Simulation summary

## a shorted capacitor of tetragonal (P4mm) KNbO3 (001) between TiC(001) electrodes, 16 cation planes thick, ending in NbO2 below and KO above, rock-salt TiC strained to fit the film, abrupt single-domain model
r2SCAN+rVV10 results
remark: not checked against measurements; the electrode is strained by up to 8.1%; carriers spilled into the film in r2SCAN+rVV10, so barriers and fields reflect a pinned band edge, not the interface
top-electrode bias that makes the up and down polarization states degenerate, to first order: -0.03 V